Calculated properties

Q: What does harmonic transition-state theory on rev-vdW-DF2 give for bond cleavage in CH3CH2I* yielding CH3CHI* and H* on the (111) facet of Ir after preadsorption of 1.9 C5H4Et per nm² (surface cell area 1.61 nm²) (remark: this method missed its lab check on clean surfaces' barriers; may be too fast, as any rise to the separated fragments isn't counted; a reactant or product has no intact minimum)?
A: The log10 of the forward rate constant in s⁻¹ (200 °C) is 2.6, the log10 of the forward rate constant in s⁻¹ (300 °C) is 4.3 and the log10 of the forward rate constant in s⁻¹ (400 °C) is 5.5.

Q: What does harmonic transition-state theory on RPBE//rev-vdW-DF2 give for the elementary step *BF → *B + *F on Rh(100)?
A: The log10 of the forward rate constant in s⁻¹ (200 °C) is -6.1, the log10 of the forward rate constant in s⁻¹ (300 °C) is -2.8, the log10 of the forward rate constant in s⁻¹ (400 °C) is -0.5 and the log10 of the backward rate constant in s⁻¹ (300 °C, per site at unit coverages) is 6.5.

Task: estimate the harmonic transition-state theory on rev-vdW-DF2 result for CO2(ads) → CO(ads) + O(ads) on HfN(100) with mixed Hf/N termination (remark: this method missed its lab check on barriers).
Answer: log10 of the forward rate constant in s⁻¹ (200 °C) 9.9, log10 of the forward rate constant in s⁻¹ (300 °C) 10.6, log10 of the forward rate constant in s⁻¹ (400 °C) 11.1, log10 of the backward rate constant in s⁻¹ (300 °C, per site at unit coverages) 10.1 and log10 of the reaction probability per collision from the gas (300 °C) 0.0

Task: estimate the harmonic transition-state theory on RPBE//rev-vdW-DF2 result for Mo(CH2CHCH2)4* + O* → Mo(CH2CHCH2)3* + CH2CH(CH2)O* on Mo(110) (9.1 O/nm² precoverage) (surface cell area 1.75 nm²) (remark: the barrier may be far too high, as the path may not begin at the reactant's lowest pose; the path's real top is probably higher; only an estimate, as no saddle converged; may be too fast, as any rise to the separated fragments isn't counted).
Answer: log10 of the forward rate constant in s⁻¹ (200 °C, per site at unit coverages) -19.0, log10 of the forward rate constant in s⁻¹ (300 °C, per site at unit coverages) -13.3 and log10 of the forward rate constant in s⁻¹ (400 °C, per site at unit coverages) -9.2